formula, symmetry, system, functional, remark, result
HfAl3, I4/mmm, "unsupported (112) film with a thickness of 0.94 nm, made, D022 structure, 4 atomic layers, 300 K, current along [1-10]", PBEsol + non-self-consistent spin-orbit coupling on rescaled r2SCAN geometries, not checked against measurements, ballistic conductance per unit width for a Fermi level shift of -0.2 eV 4.20 G₀/nm; ballistic conductance per unit width for a Fermi level shift of -0.1 eV 4.68 G₀/nm; ballistic conductance per unit width for a Fermi level shift of +0.1 eV 4.27 G₀/nm; ballistic conductance per unit width for a Fermi level shift of +0.2 eV 4.34 G₀/nm
GaN, -, "Sc_Ga–Mn_Ga complex, charge +1, spin 3/2, about Cs symmetry, nucleus: Ga with 4 N at 1.93 to 2.01 Å, 3.2 Å from the atom with the most spin, mean of 2 alike", DD-PBE0 on HSE06 geometries, -, CQ(⁶⁹Ga) 19.4 MHz; integrated spin magnetization in the atom's Voronoi volume 0.007 electrons
"Re-doped InGaZnO4 (R3m, 11.1% of Zn sites substituted, 1.4×10²¹ cm⁻³)", -, "crystal with Ga and Zn in separate layers, periodic array of neutral dopants, at the undoped r2SCAN lattice, site symmetry 1, no spin-orbit coupling", HSE06 on r2SCAN geometries, "not checked against measurements; another form is close in energy, and other methods may prefer it", "computed mean position of the lowest majority-spin Re d level in the band gap above the VBM 1.23 eV; computed bottom of the lowest majority-spin Re d level in the gap (above the valence band edge) 1.23 eV; computed lowest majority-spin Re d defect level in the band gap, top relative to the VBM 1.24 eV; occupancy of the lowest-lying majority-spin Re d gap state 100 %; share on Re of the lowest majority-spin Re d level in the gap 69 %"
Si32P4O74 supercell representing PSG with Si/P = 8, -, "reaction P-O + H2S → P-SH + H-O of one molecule with one P-O bond, at one 1.58 Å bond picked as typical, with the attacked P bonded to 4 O, and the leaving O to 2 P at an angle of 132° to the bond", r2SCAN+rVV10, the glass is a bond-switching model; the highest of 2 saddles; a higher saddle may lie on the way, ΔE_ZPE at the TS (vs. free gas + empty glass) 0.02 eV